First-principles data

Compound; Space group; System; Method; Remark; Result
lithium hexafluorostannate (Li₂SnF₆); P321, no. 150; (10-10)-plane biaxial strain: +2%, cell clamped out of plane; r2SCAN; -; "mean nearest-neighbor separation 1.971 angstrom; minimum distance from Sn to its nearest neighbors 1.972 angstrom; largest Sn–ligand distance in the first coordination shell 1.982 angstrom"
C₂H₆Hg; P2₁/c, no. 14; -; r2SCAN+rVV10; -; mean atomic volume 10.4 Å³/atom
HP1-silicon disulfide; P2₁/c, no. 14; uniaxial ε_[001] = -3.6%, ε⊥ = 0; HSE06+D3; -; "calculated Eg (direct) 4.366 eV; directional harmonic mean hole mass ⟨1/mh*⟩⁻¹ 1.256 m₀; strain energy per atom 7.229 meV atom⁻¹; axial stress under uniaxial loading (tensile positive) -2.707 GPa"
CrSiO3; Pmma; spins up-up-down; vdW-DF2; -; net spin moment 0.27 μB per atom
FePd2Ni5; I4/mmm; at 1.5 GPa; LDA; -; mean atomic volume 11.2 Å³/atom
In2AlN2As; P3m1; -2% biaxial strain in the (0001) plane; GAM; -; avg. in-plane stress (+ = tension) -3.399 GPa
C₃₀H₁₈; C2/c, no. 15; pressurized to 8 GPa; r2SCAN+D3(BJ); -; directional harmonic mean hole mass ⟨1/mh*⟩⁻¹ 0.886 m₀
In2Zn2O5; P-3m1; -; r2SCAN+rVV10; -; effective mass of electrons 0.22 m₀
RuSiZr; P-62m, no. 189; under uniaxial strain of +1.5% in the [11-20] direction; r2SCAN; -; "DOS within ~0.2 eV of EF 0.436 states/eV per atom; strain energy per atom 2.874 meV atom⁻¹; axial stress under uniaxial loading (tensile positive) 3.873 GPa"
GaNi₂Ti; P4/mmm, no. 123; -; BEEF-vdW; -; K0 145 GPa
Er₂NO; R-3m, no. 166; -; PBEsol; not the ground state; "mass density 11.18 g/cc; mean nearest-neighbor separation 2.375 angstrom; unit-cell edge length a 3.372 angstrom; c-axis length 16.50 angstrom; ⟨dNN⟩ (Er site, 6-fold coordination) 2.384 angstrom"
NbSn₂; Fddd, no. 70; pressurized to 1 GPa; PBEsol; -; DOS within ~0.4 eV of EF 0.523 states/eV per atom